Calculated properties

Calculations on a (110)-oriented surface of TaYN2O (Pmc21, no. 26) (9.4 Å thick film) with HSEsol (remark: doubtful: it includes the strain energy of another functional's geometry) yield a specific surface energy of 1.6 J/m2.
Calculations on a neutral Hf vacancy (site 1 of 3) in MgHf3Pd4 (P4/mmm) (32-atom cell) with r²SCAN yield an average outward displacement of the defect's nearest neighbors of 0.264 Å and a greatest distance moved by any host atom of 0.286 Å.
With HISS, we obtain for K2CsBr3 (P-3m1, no. 164) a calculated largest Eg near the Fermi energy of 5.981 eV and a calculated gap between the highest occupied and lowest unoccupied levels of 5.981 eV.
With HISS, we obtain for a (100) film of GaInYN3 (thickness: approx. 11 Å, indexing: ordered cell, substitution: Sb for outermost N) a calculated minimum vertical band gap of 1.421 eV.
Calculations on a (010)-oriented surface of In3As2Sb (Cmc21, no. 36) (11.4 Å thick film) with PBEsol yield a CBM depth below vacuum of 4.3 eV.
Calculations on Pt2Zr3Se10 (C2/m, no. 12) with LDA yield a calculated electronic band gap of 0.4 eV.
Calculations on a neutral potassium antisite on the rubidium site in tetragonal Rb2KNbO4 (I-42m) (cell size N_atoms = 40) with DD-RSH-CAM yield a calculated largest Eg near the Fermi energy of 7.266 eV and a calculated gap between the highest occupied and lowest unoccupied levels of 7.266 eV.
Calculations on a (001)-oriented surface of NiWSi (Pnma, no. 62) (10.4 Å thick film) with BEEF-vdW yield a density of states within about 0.2 eV of the Fermi energy of 0.602 states/eV per atom.
With EAM (force field), we obtain for TaPt8 (I4/mmm) an elastic constant C44 of 67.46 GPa, a Voigt-Reuss-Hill Poisson ratio ν_VRH of 0.413, a longitudinal wave velocity of the polycrystalline aggregate of 3.838 km s⁻¹, a transverse acoustic velocity vT in polycrystalline form of 1.479 km s⁻¹ and a Debye temperature from elastic wave velocities of 200.9 K.
Calculations on hafnium-site lead (Pb_Hf) in HfO2 (Pca21, no. 29) (with 12.5% lead) with MGGAC yield a calculated largest Eg near the Fermi energy of 3.202 eV and a calculated gap between the highest occupied and lowest unoccupied levels of 3.202 eV. When undoped HfO2 (monoclinic, P21/c) is measured, the band gap is 5.7 eV.
With r²SCAN, we obtain for cadmium-site gadolinium (Gd_Cd) in CdSiP2 chalcopyrite (1/8 substitution) (remark: doubtful) a net magnetic moment of the simulation cell (spin only) of 7.778 μB and a highest spin moment of any atom of 7.173 μB.
Calculations on Rh3IrP8 (P1, no. 1) with v2-sregTM yield a strong-absorption onset (α = 10 μm⁻¹) of 1.445 eV, an optical reflectance for 589 nm light of 46.83 %, a real part of the complex refractive index at 589 nm of 5.019, an extinction coefficient κ (λ = 589 nm) of 1.237, a real part of the complex refractive index at 193 nm of 1.872 and an extinction coefficient κ (λ = 193 nm) of 2.356.